When In substituting for Ga (site 2 of 2) in Ga3AlP4 (space group I-42m) (1 in 15) is calculated with HSE06, the substitution energy is 0.50 eV.
We ran PET-OMat-S (machine-learned potential) on silver on the palladium site (AgPd) (next to 8 Pd and 4 Ti) in tetragonal ScTiPd6 (space group P4/mmm, no. 123) (1 in 24) and found that its substitution energy is 0.70 eV.
When Bi substituting for Se (site 2 of 2) in Cu2Al2Se3Te (space group C2) (1 in 12) is calculated with GGA-PBEsol, the substitution energy is 2.38 eV.
When niobium on the uranium site (NbU) in orthorhombic UReB4 (space group Cmmm, no. 65) (1 in 4) is calculated with LDA+SOC (remark: doubtful: it includes the strain energy of another functional's geometry), the substitution energy is 1.50 eV.